We ran PET-OMat-S (machine-learned potential) on Al6 Cu1 Ir2 Ni1 [Amm2] and found that its formation energy from the elements is -0.56 eV atom⁻¹.
When Au3 Se4 Ta1 [Imm2] is calculated with r2SCAN, the formation energy from the elements is -0.25 eV atom⁻¹.
When Ge1 Os2 P1 Y1 [I4mm] is calculated with OFR2 (remark: doubtful: it includes the strain energy of another functional's geometry), the formation energy from the elements is -0.66 eV atom⁻¹.
We ran LDA on C1 Hf1 Si1 Ta1 [R3m] and found that its formation energy from the elements is -0.61 eV atom⁻¹.
We ran PBEsol on Pb5 S1 Te5 Zn1 [P3m1] and found that its formation energy from the elements is -0.19 eV atom⁻¹.
We ran WC on Al1 As1 Ga1 P1 [Pmm2] and found that its formation energy from the elements is -0.43 eV atom⁻¹.
We ran r2SCAN on Pt5Cu3 [P4/mmm] and found that its formation energy from the elements is -0.12 eV atom⁻¹.
When Al1 Cu2 Pt3 [Cmmm] is calculated with SevenNet-0 (machine-learned potential), the formation energy from the elements is -0.56 eV atom⁻¹.
When F6 Mo1 Sr1 [Fm-3m] is calculated with r2SCAN, the formation energy from the elements is -3.26 eV atom⁻¹.
We ran LDA on Ca1 N1 S3 [R-3] (remark: doubtful: it includes the strain energy of another functional's geometry) and found that its formation energy from the elements is -0.78 eV atom⁻¹.
We ran MACE-MPA-0 (machine-learned potential) on Ag1 C1 Mn1 Sc2 [P4/mmm] and found that its formation energy from the elements is -0.34 eV atom⁻¹.
When Ga3SbN2As2 [Pm] is calculated with r2SCAN, the formation energy from the elements is -0.13 eV atom⁻¹.
When Br1 C1 N1 [Imm2] is calculated with LDA, the formation energy from the elements is 0.43 eV atom⁻¹. As measured, Br1 C1 N1 (Pmmn) has a formation enthalpy of 33.58 kcal/mol (298 K).
When Ca1 O8 Pb1 Y4 [F-43m] is calculated with MS1, the formation energy from the elements is -3.22 eV atom⁻¹.
We ran PET-OMat-S (machine-learned potential) on Bi1 Br2 Sb1 Sr4 [P2_1/m] and found that its formation energy from the elements is -1.44 eV atom⁻¹.
We ran SevenNet-0 (machine-learned potential) on Ca4 O10 Sn3 [I4/mmm] and found that its formation energy from the elements is -2.23 eV atom⁻¹.